DFT results

| Formula | Symmetry | Case | Method | Remark | Surface energy [J/m2] | observed |
|---|---|---|---|---|---|---|
| A15 Ta$_3$Sb | - | (100) face | DFT (r2SCAN) | - | 2.36 | - |
| BAs$_3$O$_6$ | No. 4 | (011) face | DFT (r2SCAN) | perhaps lowered by a distortion | 0.31 | - |
| PtS | No. 84 | (101) face | DFT (r2SCAN) | - | 1.14 | - |
| Na2ZnF4 | Pbam | (111) surface | DFT (r2SCAN) | - | 0.50 | - |
| ZnBiSb | No. 92 | (001) face | r2SCAN+rVV10 | - | 0.34 | - |
| Re$_2$B | No. 194 | (10$\bar{1}$1) face | DFT (r2SCAN) | - | 3.47 | - |
| Ag$_2$CuAsSe$_2$S$_2$ | No. 31 | (230) face | r2SCAN+rVV10 | - | 0.39 | - |
| ZrTi$_3$N$_3$ | No. 160 | (10$\bar{1}$7) face | DFT (r2SCAN) | - | 1.67 | - |
| Y$_4$ON$_3$ | No. 221 | (100) face | DFT (r2SCAN) | - | 1.17 | - |
| D024 ZrPd$_3$ | - | (10$\bar{1}$0) face | r2SCAN+rVV10 | - | 2.25 | - |
| RbSnBi | No. 122 | (102) face | DFT (r2SCAN) | - | 0.20 | - |
| ordered Ba$_{0.5}$Ca$_{1.5}$ScTaO$_6$ | No. 201 | (210) face | DFT (r2SCAN) | - | 1.56 | - |
| Hf$_2$SiAsTe$_2$ | No. 115 | (001) face | DFT (r2SCAN) | - | 0.06 | - |
| HfTi$_2$Nb$_6$Mo | No. 166 | (10$\bar{1}$7) face | DFT (r2SCAN) | - | 2.18 | - |
| Cs$_4$AgCdSnSb | No. 8 | (130) face | r2SCAN+rVV10 | may be polar | 0.36 | - |
| Y$_2$O$_3$ | No. 148 | (11$\bar{2}$3) face | DFT (r2SCAN) | - | 1.37 | Y2O3 (cubic, Ia-3): mean surface energy = 1.66 J/m² (surface enthalpy) |
| MgMnB$_4$ | No. 55 | (041) face | DFT (r2SCAN) | - | 2.17 | - |
| NaNbSb$_2$O$_6$ | No. 205 | (210) face | r2SCAN+U | - | 0.73 | - |
| Nd$_7$Mn$_9$O$_{28}$ | No. 6 | (010) face | DFT (r2SCAN) | may be polar | 1.15 | - |
| La$_4$Ti$_3$O$_{12}$ | No. 159 | (11$\bar{2}$0) face | DFT (r2SCAN) | - | 1.01 | - |
| PbW$_2$O$_6$ | No. 225 | (210) face | DFT (r2SCAN) | - | 1.18 | - |
| HfZnGa$_2$ | No. 139 | (116) face | DFT-PBEsol | - | 1.55 | - |
| Co3Ni7 | C2/m | (310) surface | DFT (r2SCAN) | - | 2.45 | - |
| SnGe$_2$N$_2$ | No. 36 | (100) face | DFT (r2SCAN) | - | 0.89 | - |